Simulation summary

TiN(100) (clean surface), reaction Ru(chd)(CO)3 → Ru(chd)(CO)2* + CO* (Ru(chd)(CO)3 = tricarbonyl(1,3-cyclohexadiene)ruthenium) at a full inhibitor layer of butanal (bound by butanal → C4H7O* + ½ H2; 5.6 per nm²), less one molecule per cell,, simulation cell cross-section 1.78 nm² by rev-vdW-DF2//r2SCAN+rVV10 (remark: not checked against measurements) → energy of the transition state with respect to the separated reactants 1.69 eV, change in transition-state energy due to the inhibitor (inhibited − uninhibited, most favorable site on each) 2.15 eV, ΔE, separated reactants → adsorbed products 1.16 eV